Crystal; Symmetry; Theory; Result
orthorhombic Ta₂₄Os₅Au₃ (201) surface; C222, #21; r2SCAN; surface energy 3.08 J/m2
Lu2Co15Ru2; R-3m; PBEsol; "density 10.26 g/cm³; states at Fermi level 1.23 per eV per atom"
NiTiMoO6; Cm; r2SCAN+U; volume 11.6 Å³/atom
santarosaite (copper metaborate); -; r2SCAN+U; "shear modulus 114 GPa; Young's modulus 286 GPa"